DFT results

crystal; space group; case; theory; remark; result
Mg2Zn2Al(100) slab; #127; 13.2 Å film; r²SCAN; -; work function 3.77 eV
NbTa7Mo; Imm2; -; BEEF-vdW; -; volume 18.0 Å³ per atom
orthorhombic gadolinium manganite(100) slab; -; 11.1 Å film; HSE; not the ground state; ionization potential 5.14 eV
HfIr4Al3; P4/mmm; -; r²SCAN; -; "lattice constant a 4.179 Å; lattice constant c 6.645 Å"